Simulation summary

1. diamond cubic Si, magnesium in an interstitial position (Mg_i), spin-polarized, total moment 0 μB at charge state +2 and 1 μB at charge state +1: HSE06 (remark: depends on the cell's size; such energies were too low in their lab check) vertical emission energy if radiative (electron capture at charge +2) 0.25 eV, vertical photoionization energy (electron release from charge +1) 0.26 eV, vertical emission energy if radiative (hole capture at charge +1) 0.88 eV, vertical photoionization energy (hole release from charge +2) 0.89 eV